Simulation summary

* Cs<sub>2</sub>HfGe<sub>3</sub>O<sub>9</sub> (P2<sub>1</sub>2<sub>1</sub>2<sub>1</sub>): r²SCANh energy of formation -2.33 eV/atom